{"formula": "Ga2IrRhY", "sg": "I-4m2", "xc": "r²SCAN", "Y 4d PDOS per atom integrated over occupied states": 1.8, "Y 4d-band center vs. E_F (occupied states) [eV]": -2.67, "Rh 4d PDOS per atom integrated over occupied states": 8.4, "Rh 4d-band center vs. E_F (occupied states) [eV]": -2.49, "Ir 5d PDOS per atom integrated over occupied states": 8.0, "Ir 5d-band center vs. E_F (occupied states) [eV]": -2.68}
{"formula": "Al4Au3Ba2Sn", "sg": "P-4m2", "xc": "r²SCAN", "Ba 5p PDOS per atom integrated over occupied states": 6.0, "Ba 5p-band center vs. E_F (occupied states) [eV]": -13.39, "Au 5d PDOS per atom integrated over occupied states": 9.6, "Au 5d-band center vs. E_F (occupied states) [eV]": -5.10, "Al 3p PDOS per atom integrated over occupied states": 2.4, "Al 3p-band center vs. E_F (occupied states) [eV]": -2.86}
{"formula": "F2ORu", "sg": "Pca2_1", "xc": "r2SCAN+rVV10", "Ru 4d PDOS per atom integrated over occupied states": 5.8, "occupied Ru 4d band center relative to the valence band maximum [eV]": -3.40, "O 2p PDOS per atom integrated over occupied states": 4.8, "occupied O 2p band center relative to the valence band maximum [eV]": -5.00, "F 2p PDOS per atom integrated over occupied states": 5.5, "occupied F 2p band center relative to the valence band maximum [eV]": -4.41}
{"formula": "CoGeNiTi", "sg": "I-4m2", "xc": "r²SCAN", "Ge 4s PDOS per atom integrated over occupied states": 1.4, "Ge 4s-band center vs. E_F (occupied states) [eV]": -10.23, "Ge 4p PDOS per atom integrated over occupied states": 3.3, "Ge 4p-band center vs. E_F (occupied states) [eV]": -4.54}
{"formula": "bismuth dioxide (BiO2)", "sg": "I4_1/amd", "xc": "r²SCAN", "Bi 6s PDOS per atom integrated over occupied states": 1.5, "Bi 6s-band center vs. E_F (occupied states) [eV]": -9.25, "Bi 6p PDOS per atom integrated over occupied states": 1.2, "Bi 6p-band center vs. E_F (occupied states) [eV]": -4.90, "O 2p PDOS per atom integrated over occupied states": 4.9, "O 2p-band center vs. E_F (occupied states) [eV]": -3.48}
{"formula": "GaNi12Sb3", "sg": "P4/mmm", "xc": "r²SCAN", "Ni 3d PDOS per atom integrated over occupied states": 8.9, "Ni 3d-band center vs. E_F (occupied states) [eV]": -2.04, "Ga 4s PDOS per atom integrated over occupied states": 1.3, "Ga 4s-band center vs. E_F (occupied states) [eV]": -7.57, "Ga 4p PDOS per atom integrated over occupied states": 2.5, "Ga 4p-band center vs. E_F (occupied states) [eV]": -4.33}
{"formula": "Ti4NbMn", "sg": "C2/m", "xc": "r²SCAN", "Ti 3d PDOS per atom integrated over occupied states": 2.9, "Ti 3d-band center vs. E_F (occupied states) [eV]": -1.46, "Nb 4d PDOS per atom integrated over occupied states": 4.5, "Nb 4d-band center vs. E_F (occupied states) [eV]": -1.81, "Mn 3d PDOS per atom integrated over occupied states": 6.0, "Mn 3d-band center vs. E_F (occupied states) [eV]": -1.42}
{"formula": "K2Co(SeO3)2", "sg": "C2/m", "xc": "r2SCAN+U", "K 3p PDOS per atom integrated over occupied states": 6.0, "occupied K 3p band center relative to the valence band maximum [eV]": -12.12, "Co 3d PDOS per atom integrated over occupied states": 7.2, "occupied Co 3d band center relative to the valence band maximum [eV]": -2.24, "Se 4p PDOS per atom integrated over occupied states": 2.1, "occupied Se 4p band center relative to the valence band maximum [eV]": -4.98}